Computed values

r2SCAN+rVV10 run on TaB₂ (0001)/K₂SiF₆ (111) interface finished: shortest distance across = 3.22 Å, interface dipole = 0.389 eV
r2SCAN+rVV10 run on Fe₂B (101)/MnPt (001) interface finished: shortest distance across = 2.24 Å